Calculated properties

Mg at the Σ5 (210)[001] symmetric tilt grain boundary in bcc Mo, one solute atom per 0.89 nm² by r²SCAN (remark: this method missed its lab check) => min E$_{seg}$ vs. substitutional solute in bulk Mo (E$_{seg}$ < 0: segregation favored) -0.64 eV